DFT results

[MS0] Cd3Mg3Se5Te (P3m1, No. 156), substitutional As on the Se site (AsSe) (site 5 of 5), 1 out of 20 (remark: doubtful): net spin moment of the cell = 0.926 μB
[DFT-PBEsol] ZnCoBa2N (P4/mmm, No. 123), substitutional Fe on the Zn site (FeZn), 1 out of 6 (remark: doubtful): net spin moment of the cell = 2.146 μB
[DFT-r2SCAN] gillardite (H6Cu3NiO6Cl2), neutral vacant Cu site (VCu), 36 atoms per supercell: net spin moment of the cell = 7 μB, largest spin moment on one atom = 0.967 μB
[DFT-r2SCAN] zincblende ZnS, substitutional Rh on the Zn site (RhZn), 3.7% Rh substitution: net spin moment of the cell = 3 μB, largest spin moment on one atom = 1.730 μB
[BEEF-vdW] TaGaBa4O8 (Cmmm, No. 65), substitutional Rb on the Ba site (RbBa) (site 1 of 2), 8.33% Rb substitution: net spin moment of the cell = 0.999 μB, largest spin moment on one atom = 0.150 μB
[DFT-r2SCAN] In3GaN4 (P-4m2), neutral In vacancy (site 1 of 2), 32-atom cell: net spin moment of the cell = 3 μB, largest spin moment on one atom = 0.723 μB
[DFT-r2SCAN] Ni2B2ClF9 (P1, No. 1), intermediate defect pair (remark: not the ground state): net spin moment of the cell = 8 μB, largest spin moment on one atom = 1.776 μB, interaction energy of the pair (negative for attraction) = -0.216 eV
[DFT-PBEsol] fergusonite NbYO4, substitutional Ga on the Nb site (GaNb), 1 out of 4: net spin moment of the cell = 2 μB, largest spin moment on one atom = 0.438 μB
[DFT-r2SCAN] scheelite-type YVO4 (I41/a), Pt substituting for V, 1 in 4: net spin moment of the cell = 0.997 μB, largest spin moment on one atom = 0.397 μB
[r²SCAN+rVV10] Al5Mn (P-62m, No. 189), neutral vacant Al site (VAl) (next to 10 Al and 2 Mn), 36 atoms per supercell (remark: doubtful: the cell isn't fully relaxed): net spin moment of the cell = 1.851 μB, largest spin moment on one atom = 2.583 μB
[DFT-PBEsol] Zn2Hg2Se3Te (R3m, No. 160), substitutional Sb on the Te site (SbTe), 1 out of 4 (remark: doubtful: the moment doesn't fit the electron count, so bands are partly filled on this k-mesh): net spin moment of the cell = 0.636 μB, largest spin moment on one atom = 0.120 μB
[r²SCAN+rVV10] A-type Y2O3 (P-3m1, No. 164), substitutional P on the O site (PO) (6-fold site), 1 out of 27: net spin moment of the cell = 1 μB, largest spin moment on one atom = 0.556 μB
[r²SCAN+D3(BJ)-ATM] rocksalt BaO, substitutional Si on the O site (SiO), 6.25% Si substitution: net spin moment of the cell = 2 μB, largest spin moment on one atom = 1.068 μB
[DFT-PBEsol] wurtz-kesterite ZnAg2SiS4, substitutional As on the S site (AsS) (site 2 of 4), 1 out of 16: net spin moment of the cell = 1 μB, largest spin moment on one atom = 0.223 μB
[DFT-PBEsol] Fe2P2O7 (C2/m, No. 12), substitutional Ge on the P site (GeP), 1 out of 6: net spin moment of the cell = 25 μB, largest spin moment on one atom = 3.602 μB
[CAM-B3LYP] AlGa7Te4Se4 (P3m1, No. 156), substitutional Ge on the Ga site (GeGa) (site 5 of 7), 1 out of 21 (remark: doubtful): net spin moment of the cell = 1 μB
[DFT-PBEsol] cubic ZrMgF6, substitutional Bi on the Zr site (BiZr), 1 out of 4: net spin moment of the cell = 1 μB, largest spin moment on one atom = 0.183 μB
[rev-vdW-DF2] CdBeSe2 (P-4m2, No. 115), neutral vacant Cd site (VCd), 32 atoms per supercell (remark: doubtful: the moment doesn't fit the electron count, so bands are partly filled on this k-mesh): net spin moment of the cell = 1.554 μB, largest spin moment on one atom = 0.185 μB
[vdW-DF] Al4NP2As (Pmm2, No. 25), neutral vacant P site (VP) (site 1 of 2), 32 atoms per supercell (remark: doubtful: the moment doesn't fit the electron count, so bands are partly filled on this k-mesh): net spin moment of the cell = 0.852 μB, largest spin moment on one atom = 0.192 μB
[r²SCAN+D3(BJ)] WInO4F (C2/m, No. 12), substitutional N on the O site (NO) (site 1 of 3), 1 out of 16: net spin moment of the cell = 1 μB, largest spin moment on one atom = 0.635 μB
[TM] WMo2VTe8 (P-6m2), neutral H interstitial, 36-atom cell (remark: doubtful: the moment doesn't fit the electron count, so bands are partly filled on this k-mesh): net spin moment of the cell = 1.73 μB, largest spin moment on one atom = 0.569 μB
[r²SCAN+D3(BJ)] trirutile Bi2MgO6, substitutional Re on the Bi site (ReBi), 1 out of 8: net spin moment of the cell = 0.074 μB, largest spin moment on one atom = 0.023 μB
[r²SCAN+D3(BJ)] RhCdF6 (R-3, No. 148), neutral interstitial O atom (O_i), 32 atoms per supercell: net spin moment of the cell = 4 μB, largest spin moment on one atom = 0.638 μB
[DFT-PBEsol] BaCO3 (Ama2, No. 40), substitutional K on the Ba site (KBa), 12.5% K substitution: net spin moment of the cell = 1 μB, largest spin moment on one atom = 0.052 μB
[DFT-HSE06] Cr2AgS4 (I41/amd), neutral He interstitial, 28-atom cell (remark: doubtful: the cell, or its vacuum, may be too small for this result): net spin moment of the cell = 22 μB
[DFT-PBEsol] AgPd6Pt (P4/mmm, No. 123), substitutional Ni on the Pt site (NiPt), 1 out of 4 (remark: doubtful): net spin moment of the cell = 3.856 μB
[DFT-PBEsol] KNaGdTaO5 (P4/nmm), Cl substituting for O (6-fold site), 1 in 20: net spin moment of the cell = 27 μB, largest spin moment on one atom = 6.856 μB
[TASK] Ti2Si5C7 (R3m, No. 160), substitutional P on the Si site (PSi) (site 2 of 5), 20% P substitution (remark: doubtful: the moment doesn't fit the electron count, so bands are partly filled on this k-mesh): net spin moment of the cell = 0.852 μB, largest spin moment on one atom = 0.487 μB
[DFT-PBEsol] La4MnOS6 (P63mc), F substituting for O, 1 in 4 (remark: not the ground state): net spin moment of the cell = 19 μB, largest spin moment on one atom = 4.067 μB
[DFT-HSE06] spinel GeCu2O4 (I41/amd, No. 141), substitutional Cl on the O site (ClO), 1 out of 16 (remark: doubtful): net spin moment of the cell = 0.500 μB, largest spin moment on one atom = 0.758 μB
[DFT-PBEsol] stannite-type SnZnCu2Se4, substitutional Zr on the Cu site (ZrCu), 1 out of 10 (remark: doubtful): net spin moment of the cell = 0.483 μB, largest spin moment on one atom = 0.099 μB
[DFT-PBEsol] wurtzite ZnSe, substitutional Sn on the Se site (SnSe), 1 out of 18 (remark: doubtful): net spin moment of the cell = 0.205 μB, largest spin moment on one atom = 0.034 μB